Computed values

According to r2SCAN+rVV10, La2AuTe in R-3m has a mean Bader charge (La) of 1.57 e, a mean Bader charge (Au) of -1.80 e and a mean Bader charge (Te) of -1.35 e.
At the r2SCAN+rVV10 level, Fr2HCl in R-3m shows a mean Bader charge (Fr) of 0.81 e, a mean Bader charge (H) of -0.76 e and a mean Bader charge (Cl) of -0.86 e.
At the DFT (r2SCAN) level, Ni2ZnGa2 in P4/mbm shows a mean Bader charge (Ni) of -0.43 e, a mean Bader charge (Zn) of 0.26 e and a mean Bader charge (Ga) of 0.30 e.
According to DFT (r2SCAN), FeNi4Cu in Pmmm has a mean Bader charge (Fe) of 0.42 e, a mean Bader charge (Ni) of -0.11 e and a mean Bader charge (Cu) of 0.01 e.
At the DFT (r2SCAN) level, La3IrSi2 in Pnma shows a mean Bader charge (La) of 1.35 e, a mean Bader charge (Ir) of -1.63 e and a mean Bader charge (Si) of -1.21 e.
At the DFT (r2SCAN) level, V4WRu3 in Pmmm shows a mean Bader charge (V) of 1.02 e, a mean Bader charge (W) of -0.64 e and a mean Bader charge (Ru) of -1.15 e.
According to DFT (r2SCAN), SrBeAsF in P4/nmm has a mean Bader charge (Sr) of 1.60 e, a mean Bader charge (Be) of 1.57 e, a mean Bader charge (As) of -2.31 e and a mean Bader charge (F) of -0.86 e.
At the DFT (r2SCAN) level, Zr4PdC2 in Cmcm shows a mean Bader charge (Zr) of 1.60 e, a mean Bader charge (Pd) of -2.07 e and a mean Bader charge (C) of -2.17 e.
At the r2SCAN+rVV10 level, Li2SnSe3 in Cc shows a mean Bader charge (Li) of 0.88 e, a mean Bader charge (Sn) of 1.32 e and a mean Bader charge (Se) of -1.03 e.
At the r2SCAN+U+rVV10 level, RbLiFe2Cl8 in C2/m shows a mean Bader charge (Rb) of 0.90 e, a mean Bader charge (Li) of 0.92 e, a mean Bader charge (Fe) of 1.62 e and a mean Bader charge (Cl) of -0.63 e.
At the DFT (r2SCAN) level, DyIrSi in Pnma shows a mean Bader charge (Dy) of 1.59 e, a mean Bader charge (Ir) of -1.72 e and a mean Bader charge (Si) of 0.13 e.
According to DFT (r2SCAN), Sc6BBi2 in Fm-3m has a mean Bader charge (Sc) of 1.09 e, a mean Bader charge (B) of -2.52 e and a mean Bader charge (Bi) of -2.02 e.
At the DFT (r2SCAN) level, Cu3Ag in P4/mmm shows a mean Bader charge (Cu) of 0.03 e and a mean Bader charge (Ag) of -0.09 e.
At the DFT (r2SCAN) level, Cu4AgAl3 in Pmma shows a mean Bader charge (Cu) of -0.83 e, a mean Bader charge (Ag) of -0.55 e and a mean Bader charge (Al) of 1.28 e.
According to DFT (r2SCAN), Ba6RhAu3 in P21/c has a mean Bader charge (Ba) of 1.05 e, a mean Bader charge (Rh) of -1.83 e and a mean Bader charge (Au) of -1.49 e.
At the r2SCAN+U level, Na2MgMnCl6 in R3 shows a mean Bader charge (Na) of 0.89 e, a mean Bader charge (Mg) of 1.75 e, a mean Bader charge (Mn) of 1.48 e and a mean Bader charge (Cl) of -0.83 e.